First-principles data

| Crystal | System | Functional | Remark | Substrate deformation energy E_def,sub [eV] | Adsorbate distortion energy [eV] | Adsorbate-surface interaction energy E_int at the adsorbed geometry [eV] | Nonlocal dispersion component of E_ads [eV] |
|---|---|---|---|---|---|---|---|
| SiH3(NMe2) adsorbed on Si(111), with one OH on each top Si atom | molecular adsorption, coverage 0.87 nm⁻² | r²SCAN+rVV10 | an idealized termination | 0.16 | 0.03 | -0.76 | -0.25 |